Simulation summary

* rhombohedral NiAgAsI [#160]: DFT (PBE) formation energy 0.02 eV/atom
* orthorhombic Zn5S3SeTe [#21]: PET-OMAD-S (machine-learned potential) formation energy -0.68 eV/atom
* rhombohedral ZnPbTe2 [#166]: PET-OMAD-S (machine-learned potential) formation energy -0.25 eV/atom
* orthorhombic AlB7N8 [#35]: PET-MAD-S 1.6+D3(BJ) (machine-learned potential) formation energy -1.24 eV/atom
* trigonal AlGaAsSb [#156]: DFT-LDA formation energy -0.27 eV/atom
* In2SeS, sheet: DFT (PBEsol) formation energy -0.44 eV/atom
* orthorhombic SnSi3O8 [#71]: DFT (PBEsol) formation energy -2.44 eV/atom
* tetragonal WZrK2O6 [#123]: DFT (PBE) (remark: doubtful: it includes the strain energy of another functional's geometry) formation energy -2.43 eV/atom
* orthorhombic SnGaAg6 [#25]: DFT-LDA (remark: doubtful: it includes the strain energy of another functional's geometry) formation energy -0.03 eV/atom
* TaC [P63/mmc], started as NiAs type: DFT (PBE) formation energy -0.30 eV/atom; vs experiment: TaC (Fm-3m): formation enthalpy -0.746 eV/atom
* tetragonal Co3Fe2 [#139]: DFT (PBEsol) (remark: doubtful: it includes the strain energy of another functional's geometry) formation energy 0.00 eV/atom
* rhombohedral IrMo [#166]: DFT (PBEsol) formation energy -0.13 eV/atom